Calculated properties

The band of the Si-O stretch of OH bonded to Si (mixed with the motion of the slab's own bonds; 4 modes per cell) at the reacting site after the step O-H* + SiMe3(NEt2) → O-SiMe2(NEt2)* + CH4 on amorphous SiO2 with a surface OH density of 4.1 nm⁻² (supercell cross-section 1.5 nm²) was studied in rev-vdW-DF2 (remark: one small patch, and a learned potential made the glass; the product may have lower forms), where its average length of the stretching bonds equals 1.628 angstrom. The band of the Zn-C stretch of CH2 bonded to C and Zn (mixed with the Ga-O stretch of O bonded to Ga, In and Zn; one mode per cell) at the reacting site after the step O-H* + ZnEt2 → O-ZnEt* + C2H6 on amorphous InGaZnO4 with a surface OH density of 6.9 nm⁻² (supercell cross-section 1.2 nm²) was studied in PBEsol (remark: one small patch, and a learned potential made the glass; the product may have lower forms), where its average length of the stretching bonds equals 1.922 angstrom.